According to r2SCAN+rVV10, the layered Ruddlesden-Popper perovskite Ba4Zr3O10 (epitaxial (001) film at 0% misfit strain, I4/mmm symmetry, axes referred to the undistorted Ruddlesden-Popper cell, a ≤ b) (remark: this method missed its lab check; r2SCAN+rVV10 missed a lab check of how strain shifts anatase's soft mode) has a polar soft-mode frequency ω_SM along a of 111 cm⁻¹, a soft-mode frequency (E ∥ b) of 111 cm⁻¹, a polar soft-mode frequency ω_SM along c of 134 cm⁻¹, a soft-mode dielectric strength normalised to the sum over all polar phonons (E ∥ a) of 0.58, a ratio of the soft-mode dielectric strength to the ionic permittivity along b of 0.58 and a fraction of the c-axis ionic permittivity due to the soft mode of 0.43.
According to DFT-HSE06, Ag on Zr's site in monoclinic ZrO2 (P21/c) (remark: less sure for a partly filled d or f shell; the host's gap may be too narrow) has a (+1/−1) defect level above the top of the valence band of 1.38 eV and a (+1/−1) defect level below the bottom of the conduction band of 3.91 eV.
According to LAK on r2SCAN geometries, a Zn atom (neighbours O at 1.92, 1.92 and 1.93 Å; H at 1.70 Å; nearest metal In at 2.97 Å; 1.7 Å from the defect) at interstitial H (charge -1; as H on metal; nearest metals Zn at 1.7 Å, In at 1.9 Å, In at 2.3 Å, In at 3.1 Å and In at 3.4 Å) in amorphous oxide of In and Zn in the atomic ratio 5:1 (remark: such values missed their lab check; a learned potential made the glass; usually not the lowest form at this charge) has a ⁶⁷Zn quadrupole coupling C_Q (eQV_zz/h) of 19.1 MHz and an electric field gradient asymmetry parameter of 0.26.
At the PBEsol ΔSCF on r2SCAN+rVV10 geometries level, an O atom (in C2H3O2; bonded to C, and to 2 La of the surface; accepting an H bond from O) of the adsorbed product of the step OH* + AcOH → OAc* + H2O on hydroxylated h-La2O3(0001) with 10.0 OH nm⁻² (coverage = 0.83/nm2) (remark: its lab check passed, but had no case like this; one of several forms of this termination; the surface is metastable, as it has a lower form; the substrate's O line converged slowly; the product may have lower forms; a little less sure, as it converged slowly) shows a ΔE_B(O 1s) relative to the substrate line of 3.32 eV.